Simulation summary

Compound & Space group & Theory & Result \\
\hline
Ca$_5$Zn$_4$ & P2$_1$/c, #14 & r2SCAN & first-neighbor distance r(Zn–Zn) 2.53 Å; Ca–Zn nearest-neighbor distance 3.02 Å \\
Sc$_6$FeBi$_2$ & P$\bar{6}$2m, #189 & r2SCAN & Sc–Fe nearest-neighbor distance 2.69 Å; Sc–Bi nearest-neighbor distance 3.05 Å \\